Computed values

2×1-reconstructed Ge(001), otherwise H-terminated, reaction Si3H8(g) → SiH(SiH3)2* + H* (dissociative adsorption) at the two atoms of one dimer (bare Ge and bare Ge), surface supercell of 2.56 nm² | r2SCAN+rVV10 | r(Si-Ge), bond formed, in the product geometry 2.39 Å | r(H-Ge), bond formed, in the product geometry 1.54 Å
clean Si(001)-2x1, Ge top layer, reaction SiH2Cl2(g) → SiHCl2* + H* (dissociative adsorption) at the two atoms of one dimer (bare Ge and bare Ge), surface supercell of 2.36 nm² | r2SCAN+rVV10 | r(Si-Ge), bond formed, in the product geometry 2.37 Å | r(H-Ge), bond formed, in the product geometry 1.54 Å